Simulation summary

Q: What does ωB97M-V//r2SCAN+rVV10 give for the reaction N-H* + Hf(NMe2)4 → N-Hf(NMe2)3* + HNMe2 (Hf(NMe2)4 = tetrakis(dimethylamido)hafnium) at a full inhibitor layer of CF3COOH (bound by CF3COOH + NH2* → C2O2F3* + NH3; 3.4 per nm²), less one molecule per cell, on a-Si₃N₄ surface bearing 4.3 NH₂ groups and 4.3 NH groups per nm² (1.16 nm² of surface per supercell) (remark: not checked against measurements; its edge-sharing tetrahedra may be unusually reactive; one patch of a glass that a learned potential made; the slab has a lower form)?
A: The transition-state level, with the zero of energy at the separated reactants is -0.16 eV, the ΔE‡ (from the adsorbed state) is 0.70 eV, the shift of the transition-state energy by the inhibitor, inhibited less uninhibited surface, each at its best site is 0.83 eV, the energy of the adsorbed products relative to the separated reactants is -0.46 eV and the net reaction energy with reactants and products at infinite separation is -0.48 eV.

Task: estimate the r2SCAN+rVV10 result for the reaction O-[C2H6ClSi]* + HfCl4 → O-HfCl3* + [C2H6ClSi]Cl at a full inhibitor layer of dichlorodimethylsilane (bound by SiMe2Cl2 + H* → SiC2H6Cl* + HCl; 2.8 per nm²), less one molecule per cell, on a-SiO₂ with a surface OH coverage of 4.1 per nm² (1.45 nm² of surface per supercell) (remark: not checked against measurements; one patch of a glass that a learned potential made; the slab has a lower form).
Answer: transition-state level, with the zero of energy at the separated reactants 1.27 eV, ΔE‡ (from the adsorbed state) 2.18 eV, energy of the adsorbed products relative to the separated reactants 0.03 eV and net reaction energy with reactants and products at infinite separation -0.14 eV

Q: What does rev-vdW-DF2//r2SCAN+rVV10 give for the reaction Si2H6 → SiH2(SiH3)* + H* on amorphous Al2O3 with 7.2 OH per nm² (1.11 nm² cell) (remark: r2SCAN+rVV10 missed its lab check on barriers; a lower path may exist; one patch of a glass that a learned potential made; the saddle may be that of another motion; the slab has a lower form)?
A: The transition-state level, with the zero of energy at the separated reactants is 0.87 eV.

Q: What does r2SCAN+rVV10 give for the reaction [C4H10O3P]* + MoCl5 → Cl* + [C4H10O3P]MoCl4* at a full inhibitor layer of butylphosphonic acid (bound by BuPO3H2 → PC4H10O3* + ½ H2; 5.7 per nm²), less one molecule per cell, on bare Ru(0001) slab (1.57 nm² of surface per supercell) (remark: not checked against measurements; includes a rearrangement of the surface; the reference layer relaxed to a lower form; the top may be a constrained point on the way into the layer)?
A: The transition-state level, with the zero of energy at the separated reactants is -0.93 eV.

Task: estimate the rev-vdW-DF2//r2SCAN+rVV10 result for the reaction [C4H10O3Si]H* + MoCl5 → [C4H10O3Si]MoCl4* + HCl at a full inhibitor layer of butyltrihydroxysilane (bound by Si(nBu)(OH)3 → SiC4H11O3* + ½ H2; 5.4 per nm²) on bare W(110) slab (1.48 nm² of surface per supercell) (remark: not checked against measurements; from a constrained structure, not a true saddle).
Answer: transition-state level, with the zero of energy at the separated reactants 0.99 eV

Task: estimate the r2SCAN on r2SCAN+rVV10 geometries result for the reaction Si-O + NH3 → Si-NH2 + H-O of one molecule with one Si-O bond in Si₃₂P₄O₇₄ supercell representing PSG with Si/P = 8 (3-bond average, typical sites) (remark: barely checked against measurements; the glass is a bond-switching model; probably about 0.2 eV too low, to judge by coupled cluster on molecules; at some sites the attacked bond doesn't fully break; at some sites a higher saddle may lie on the way).
Answer: energy of the activated complex relative to the free gas and the bare glass 2.14 eV and reaction barrier measured from the molecule's most stable state beside the bond 2.20 eV

Q: What does optB88-vdW//r2SCAN+rVV10 give for the reaction RuO4 → RuO3* + O* at a full inhibitor layer of 1,3-dimethylimidazol-2-ylidene (bound by IMe → C5H7N2* + ½ H2; 3.4 per nm²), less one molecule per cell, on bare Cu(111) slab (1.48 nm² of surface per supercell) (remark: not checked against measurements; the inhibitors move aside, over an unknown barrier)?
A: The transition-state level, with the zero of energy at the separated reactants is -2.51 eV, the ΔE‡ (from the adsorbed state) is 0.63 eV, the shift of the transition-state energy by the inhibitor, inhibited less uninhibited surface, each at its best site is -0.62 eV and the energy of the adsorbed products relative to the separated reactants is -2.70 eV.

Task: estimate the rev-vdW-DF2//r2SCAN+rVV10 result for the reaction [CHO2]* + MoCl5 → Cl* + [CHO2]MoCl4* at a full inhibitor layer of HCOOH (bound by HCOOH → CHO2* + ½ H2; 5.6 per nm²) on clean TiN(100) (1.78 nm² of surface per supercell) (remark: not checked against measurements; from a constrained structure, not a true saddle).
Answer: transition-state level, with the zero of energy at the separated reactants 0.04 eV

Q: What does r2SCAN+rVV10 give for the reaction Si(OH)(OtBu)3 → C12H27O4Si* + H* (by O-H scission; Si(OH)(OtBu)3 = tris(tert-butoxy)(hydroxy)silane) on bare Mo(110) slab (1.12 nm² of surface per supercell) (remark: this method missed its lab check on barriers; crowded by its periodic images)?
A: The transition-state level, with the zero of energy at the separated reactants is -1.59 eV.

Task: estimate the r2SCAN+rVV10 result for the reaction Hf(NEtMe)4 → HfC12H32N4(H)* (in which the surface's O-H bond parts, with what it took from the surface in brackets; Hf(NEtMe)4 = tetrakis(ethylmethylamido)hafnium) at a full inhibitor layer of bis(dimethylamino)dimethylsilane (bound by SiMe2(NMe2)2 + H* → SiC4H12N* + C2H7N; 1.7 per nm²), less one molecule per cell, on a-HfO₂ with a surface OH coverage of 6.7 per nm² (1.19 nm² of surface per supercell) (remark: not checked against measurements; one patch of a glass that a learned potential made).
Answer: transition-state level, with the zero of energy at the separated reactants -1.43 eV and shift of the transition-state energy by the inhibitor, inhibited less uninhibited surface, each at its best site 0.18 eV